Crystal  Space group  Case  Method  Remark  Result
2H-MoTe2  -  Te-site vacancy  DD-RSH-CAM  -  zero-phonon energy for electron capture at a centre of charge 0 0.69 eV; reorganization energy for electron capture by the q = 0 defect 0.14 eV; avg. phonon energy (e⁻ capture at q = 0) 15 meV; Huang–Rhys factor S (lower bound, electron capture, q = 0) 9.4; classical barrier for nonradiative electron capture in the 0 charge state 0.56 eV; free-to-bound emission peak (radiative electron capture, initial q = 0) 0.56 eV
ordered Hf0.5Zr0.5O2  Pc  complex formed by a W-on-Hf substitution and a Sr-on-Hf substitution, ordered mixed crystal  DFT (r2SCAN)  some electrons of Sr_Hf–W_Hf(-5) may be the host's own; Sr_Hf–W_Hf(-5) may not be converged; some electrons of Sr_Hf–W_Hf(-6) may be the host's own; Sr_Hf–W_Hf(-6) may not be converged  (5-/6-) charge transition level above the VBM 4.64 eV
Bi3PS3  P21/m  (10-1) face, S-terminated, with S and Bi beneath  r²SCAN+rVV10  -  empty surface state depth below EC 0.16 eV; directionally averaged tensile surface stress 0.4 N/m
LiTaF6  R-3  (10-14) face, terminated by half a plane of F, with half a plane of F and LiTaF2 beneath  DFT (r2SCAN)  -  change in distance of the outermost F atoms from the slab midplane on relaxation 0.11 angstrom
BaPt4As6  C2/c  (110) face, terminated by half a plane of Pt, with Pt beneath, from the bulk band edges  DFT (r2SCAN)  -  valence band maximum below the vacuum level 4.9 eV
Rb2TbScTe4  P2/m  F-on-Te substitution, Wyckoff 2m, x = 0.24, y = 0, z = 0.7, optimal growth conditions for forming this defect  r²SCAN+rVV10 with HSE06 band edges  -  formation energy with the Fermi level at midgap 0.57 eV
Cu2CdGeTe2S2  C2  Al-on-Ge substitution  r²SCAN with HSE06 band edges  -  (0/-) charge transition level above the VBM 0.04 eV; (0/-) charge transition level below the CBM 1.01 eV
CsCl-type RuSi  Pm-3m  (111) surface, ending in Si over Ru  DFT (r2SCAN)  -  E_vac − EF 5.1 eV